DFT results

Compound	Case	Theory	Result
gaseous Y(OMe)3	name: trimethoxoyttrium	ωB97M-V//ωB97X-D3(BJ)	contribution of yttrium 5s atomic orbitals to the molecular orbital holding the excess electron in the relaxed anion 44 %; contribution of yttrium 4d atomic orbitals to the molecular orbital holding the excess electron in the relaxed anion 18 %; fraction of the excess-electron orbital not spanned by the occupied free-atom shells at the anion equilibrium geometry 34 %; RMS orbital radius of the additional electron in the relaxed negative ion 2.9 Å
gaseous YH3	name: yttrium trihydride	ωB97M-V//ωB97X-D3(BJ)	contribution of yttrium 5s atomic orbitals to the molecular orbital holding the excess electron in the relaxed anion 28 %; contribution of yttrium 4d atomic orbitals to the molecular orbital holding the excess electron in the relaxed anion 28 %; contribution of hydrogen 1s atomic orbitals to the molecular orbital holding the excess electron in the relaxed anion 7 %; fraction of the excess-electron orbital not spanned by the occupied free-atom shells at the anion equilibrium geometry 37 %; RMS orbital radius of the additional electron in the relaxed negative ion 2.5 Å